When Ti2Nb2WRu3 in #123 is calculated with DFT-HSE06, the mean density of states in a window of roughly ±0.4 eV centred on E_F is 0.514 states/eV per atom. We ran SCAN+rVV10 on Cd3Y4Fe2 in #10 (spins ferromagnetic) and found that its mean density of states in a window of roughly ±0.4 eV centred on E_F is 0.676 states/eV per atom, its near-E_F spin polarization is -10.70 % and its largest on-site spin moment is 2.095 Bohr magnetons. When VGeO4 in #47 is calculated with SOGGA11, the mean density of states in a window of roughly ±0.4 eV centred on E_F is 0.395 states/eV per atom, the near-E_F spin polarization is 66.54 % and the largest on-site spin moment is 0.981 Bohr magnetons. When Cu3Co4Ni5 in #25 (at 15 GPa) is calculated with AM05, the mean density of states in a window of roughly ±0.4 eV centred on E_F is 1.306 states/eV per atom, the near-E_F spin polarization is -59.34 % and the largest on-site spin moment is 1.597 Bohr magnetons. We ran OFR2 on B2Al5As4Bi3 in #160 and found that its mean density of states in a window of roughly ±0.4 eV centred on E_F is 0.120 states/eV per atom. We ran v2-sregTM on Ir2Rh4Al3Ga3 in #47 (+2.4% uniaxial strain along [100], other dimensions held) (remark: doubtful: the average over energy may be far from the value at the Fermi level itself, and can even change the other way) and found that its mean density of states in a window of roughly ±0.4 eV centred on E_F is 0.359 states/eV per atom. When Pt6CuSb in P4/mmm (P4/mmm order with 33% unlike pairs) is calculated with DFT-HSE06, the mean density of states in a window of roughly ±0.4 eV centred on E_F is 0.526 states/eV per atom. When HfNiPb in #62 is calculated with DFT-PBEsol, the mean density of states in a window of roughly ±0.4 eV centred on E_F is 0.583 states/eV per atom. We ran GFN1-xTB (tight binding) on MoSi3C4 in #25 (Pmm2 order) and found that its mean density of states in a window of roughly ±0.4 eV centred on E_F is 0.355 states/eV per atom. We ran DFT-PBEsol on Mo6Al7 in #166 (+2% uniaxial strain along [0001]) and found that its mean density of states in a window of roughly ±0.4 eV centred on E_F is 0.584 states/eV per atom, its energy relative to the unstrained structure is 5.748 meV atom⁻¹ and its uniaxial stress σ (positive in tension) is 6.235 GPa. We ran MVS on Hf3Rh5 in #55 and found that its mean density of states in a window of roughly ±0.4 eV centred on E_F is 0.408 states/eV per atom. When Pd10SeS7 in P1 is calculated with HSEsol, the mean density of states in a window of roughly ±0.4 eV centred on E_F is 0.318 states/eV per atom. We ran DFT-PBEsol on MnPt3Ni12 in P4/mmm and found that its mean density of states in a window of roughly ±0.4 eV centred on E_F is 1.435 states/eV per atom, its near-E_F spin polarization is -36.63 % and its largest on-site spin moment is 3.157 Bohr magnetons. We ran DFT (LDA) on Ir3Co in Imm2 (spins parallel) and found that its mean density of states in a window of roughly ±0.4 eV centred on E_F is 1.218 states/eV per atom, its near-E_F spin polarization is 1.90 % and its largest on-site spin moment is 1.415 Bohr magnetons. We ran TM on Ni3PdPt4Pb4 in #107 (+3% biaxial strain in the (100) plane, other dimensions held) and found that its mean density of states in a window of roughly ±0.4 eV centred on E_F is 0.914 states/eV per atom. We ran DFT-PBEsol on Ru6Cu2IrCo6 in Cm (+0.8% uniaxial strain along [001]) (remark: not the ground state) and found that its mean density of states in a window of roughly ±0.4 eV centred on E_F is 1.344 states/eV per atom, its near-E_F spin polarization is -12.56 %, its largest on-site spin moment is 1.384 Bohr magnetons, its energy relative to the unstrained structure is 0.997 meV atom⁻¹ and its uniaxial stress σ (positive in tension) is 3.252 GPa.